La2AcS4 in #63 was studied in GGA-PBEsol, where its ρ equals 5.58 g/cc, its decomposition energy (negative if stable) equals 58 meV atom⁻¹ and its N(E_F) equals 0.22 per eV per atom.
A neutral Te vacancy defect in RuTeSe in #198 was studied in r2SCAN+rVV10, where its total magnetic moment change ΔM upon vacancy formation equals 0.00 μB.
Within r²SCAN, Co5Rh6Si(113) surface in #123 is found to have an electron work function of 4.80 eV.
CdSe2O5 in #60 was studied in HSE, where its calculated VBM–CBM gap equals 4.78 eV.
Within r²SCAN, K2PdS in Cmcm is found to have a ρ of 3.64 g/cc, a decomposition energy (negative if stable) of 61 meV atom⁻¹ and an E_coh per atom of 3.07 eV/atom.
ordered GeTe0.5S0.5 in #26 was studied in r2SCAN+D4, where its volume equals 25.2 Å^3/atom.
Within r2SCAN (on a learned potential's structures, which DFT didn't relax again where its forces were small, with any size correction from that potential's own relaxations), CaGeO3 (calcium metagermanate) in #148 (ion: Cu, by: interstitial, directions: 1) is found to have a diffusion barrier of interstitial copper along the most favourable path of 1.90 eV.
Within r²SCAN, LiTi3O2 in #194 (remark: the magnetic order is undecided) is found to have a maximum local magnetic moment of 0.08 μB, a spontaneous magnetization of 0.06 T, a magnitude of the spin polarization at the Fermi level of 29 % and an E(lowest non-FM order) − E(FM) of 1 meV per magnetic atom.
Fe4Ni18AlB6 in #44 was studied in r²SCAN (remark: the magnetic order is undecided), where its net spin moment equals 0.50 μB/atom.
Within r²SCAN, NaSrGaO3 in Cc is found to have a volume of 15.5 Å^3/atom.
Li3EuNb20O31N in #1 was studied in r²SCAN, where its volume equals 13.4 Å^3/atom.
Within r2SCAN+rVV10, NaZn3AlSe5 in #19 is found to have a volume of 22.5 Å^3/atom.